Calculated properties

## PFO adsorbed on the Mo(110) surface
rev-vdW-DF2 results
shortest bond from adsorbate O to surface Mo: 2.16 Å
shortest bond from adsorbate P to surface Mo: 2.36 Å
O-P bond length within the adsorbate: 1.66 Å
P-F bond length within the adsorbate: 1.60 Å